Simulation summary

With rSCAN, we obtain for the S_{W}[0] defect in a sheet of MoS4W (vs. pure elements, 24 atoms/cell) (remark: doubtful: it includes the strain energy of another functional's geometry) a formation energy of 6.6 eV.
With r2SCAN+D3(BJ), we obtain for the B_{i}[0] defect in Ge3Sc in Cmcm, #63 (32-atom host supercell, Sc-rich regime) (remark: doubtful: it includes the strain energy of another functional's geometry) a formation energy of 1.3 eV.
Calculations on a neutral Au-on-In antisite (site 2 of 2) in Au12AgIn3 in Amm2 (32-atom cell, from the pure elements) with r2SCAN yield a formation energy of 0.6 eV.
Calculations on a neutral Se vacancy (site 3 of 3) in PdSe6Cl2 in P21/c (36-atom cell, from the pure elements) with r2SCAN+rVV10 yield a formation energy of 0.8 eV.
With HSE06, we obtain for the V_{Ge}[0] defect (site 2 of 4) in Ge4SSe3 in Pc, #7 (vs. pure elements, 32 atoms/cell) (remark: doubtful: it includes the strain energy of another functional's geometry) a formation energy of 1.3 eV.
Calculations on the V_{Cd}[0] defect (site 2 of 3) in Cd3Hg3S5Se in P1, #1 (vs. pure elements, 36 atoms/cell) with PET-MAD-S 1.6+D3(BJ) (machine-learned potential) yield a formation energy of 3.2 eV.
With HSE06, we obtain for the Cd_{Te}[0] defect (site 1 of 2) in Cd5S3Te2 in Cm, #8 (vs. pure elements, 30 atoms/cell) a formation energy of 3.0 eV.
With r2SCAN, we obtain for a neutral Al vacancy (next to 9 Al and 3 Cu) in Cu2Al5 in R-3m (49-atom cell, Al-rich) a formation energy of 0.9 eV.
With r2SCAN+SOC, we obtain for the Hg_{i}[0] defect in Cd6HgMgTe8 in P1, #1 (vs. pure elements, 32 atoms/cell) (remark: doubtful: it includes the strain energy of another functional's geometry) a formation energy of 1.3 eV.
Calculations on a neutral Cr-on-Ga antisite in CrGaAl2 in I4/mmm (32-atom cell, from the pure elements) with LDA (remark: doubtful: it includes the strain energy of another functional's geometry) yield a formation energy of 1.0 eV.
With PET-OMat-S (machine-learned potential), we obtain for the Cu_{i}[0] defect in AlCuGa4 in I4/mcm, #140 (vs. pure elements, 24 atoms/cell) a formation energy of 0.3 eV.
With MACE-MPA-0+D3(BJ) (machine-learned potential), we obtain for the Se_{S}[0] defect (site 3 of 4) in MoS4Se2Te2W3 in P3m1, #156 (vs. pure elements, 48 atoms/cell) a formation energy of 0.4 eV.
Calculations on the V_{Pb}[0] defect in lead(II) selenide (PbSe) in P-3m1, #164 (36-atom host supercell, Pb-rich regime) with mBEEF (remark: doubtful: it includes the strain energy of another functional's geometry) yield a formation energy of 1.2 eV.
With PBEsol, we obtain for a neutral P vacancy (site 1 of 4) in Ga3Al3P4As2 in P3m1 (48-atom cell, from the pure elements) a formation energy of 3.1 eV.
Calculations on the V_{As}[0] defect in cadmium silicon arsenide (CdSiAs2) in P-4m2, #115 (vs. pure elements, 32 atoms/cell) with r2SCAN yield a formation energy of 1.2 eV.
Calculations on the V_{Se}[0] defect in CsCuSe in Cmcm, #63 (vs. pure elements, 36 atoms/cell) with HSE06 (remark: doubtful: it includes the strain energy of another functional's geometry) yield a formation energy of 3.6 eV.